Formula & Symmetry & Method & Calculated least direct gap [eV] \\
\hline
C$_{12}$H$_{20}$Cl$_{2}$CuN$_{4}$O$_{12}$ & P$\bar{1}$ & hybrid DFT (HSE06) & 4.19 \\
K2SrNpSe4 & P2/m & hybrid DFT (HSE06) & 2.16 \\